Simulation summary

the gas-phase reaction MnF2 → MnF + F by PBE0-D3(BJ) → Mn-F bond length to the leaving ligand in the reactant 1.787 Å, Σ(Wiberg-Mayer bond orders) to the leaving ligand 0.52, relaxed force constant of the breaking bond 372 N/m, total Bader charge of the departing ligand in the reactant complex -0.75 e, electronic bond dissociation energy without fragment relaxation 532 kJ/mol